Formula, System, Method, Remark, Energy relative to the wurtzite film [meV per formula unit]
"Zr-doped layered hexagonal Al₀.₇₅Sc₀.₂₅N with charge-compensating cation vacancies (Zr on 6.25%, vacancies on 2.08% of cation sites), layers held flat", "εxx = εyy = +1% referred to the wurtzite phase's (0001) plane, one SQS realization, Al₃₂Sc₁₂Zr₃N₄₈", PBEsol, not checked against measurements, 109.9